According to r²SCAN, Cs4Pb4I7Cl5 (Pm) has an average distance between each I atom and its closest neighbour of 3.214 Å and an average distance between each Cl atom and its closest neighbour of 2.870 Å.

At the HSE06 level, ordered RbI1.75Cl0.25 (Amm2) shows an average distance between each I atom and its closest neighbour of 3.053 Å.

At the HSE06 level, ordered Cs2PbCl2I1.5Br0.5 (Amm2) shows an average distance between each I atom and its closest neighbour of 3.232 Å.